First-principles data

| Formula | Space group | Theory | VRH shear modulus G [GPa] | E_Hill [GPa] | νH | Longitudinal sound velocity vl (polycrystalline) [km/s] | Polycrystalline transverse sound velocity [km/s] | Debye temperature from elastic constants [K] |
|---|---|---|---|---|---|---|---|---|
| AuNb₂ | C2/m | PET-OMat-S (machine-learned potential) | 40.60 | 112.1 | 0.380 | 4.237 | 1.863 | 238.4 |